DFT results

## gas-phase reaction SiCl3(CH2CH2CH3) + SiH3OH → SiCl2(OSiH3)(CH2CH2CH3) + HCl, second reactant: a molecular model of a lone silanol, in its smallest model; surface modeled: silica
transition-state theory with Eckart tunneling on CCSD(T)//ωB97X-D3(BJ) results
remark: not checked against measurements; part of the path wasn't followed, so the barrier may be higher
log10 of the rate constant in cm³ molecule⁻¹ s⁻¹ (100 °C, high-pressure limit): -25.4
log10 of the rate constant in cm³ molecule⁻¹ s⁻¹ (200 °C, high-pressure limit): -23.3
log10 of the rate constant in cm³ molecule⁻¹ s⁻¹ (300 °C, high-pressure limit): -21.9
log10 of the rate constant in cm³ molecule⁻¹ s⁻¹ (400 °C, high-pressure limit): -20.9

## the reaction CH3C(C)CC(CH3)CHO* + O* → CH3C(C)CC(CH3)CO* + OH* on Ru(10-11)
r²SCAN+rVV10//rev-vdW-DF2 results
remark: not checked against measurements
reaction energy (each species adsorbed separately): 0.05 eV